DFT results

r²SCAN predicts that the inner-shell 1s electrons of O atoms in trigonal Mg2VO3 (space group P-3m1) (reference: IrO2, in space group 136) has a binding energy relative to the valence band maximum of 531.75 eV, a XPS chemical shift of 1.75 eV, an initial-state shift of -0.22 eV and a final-state screening contribution to the chemical shift of 1.97 eV.